{"compound": "cubic NaEuCoH₆", "space_group": "F4̄3m", "method": "DFT-r2SCAN", "states at the Fermi level [per eV per atom]": 0.17}
{"compound": "rhombohedral SrCa₂Mg₂In₂", "space_group": "R3̄m", "method": "DFT-r2SCAN", "field gradient Vzz (In) [×10²¹ V/m²]": 3.29, "field gradient's asymmetry (In)": 0.00, "quadrupole coupling size (In) [MHz]": 61.4, "highest NQR line (In) [MHz]": 10.2}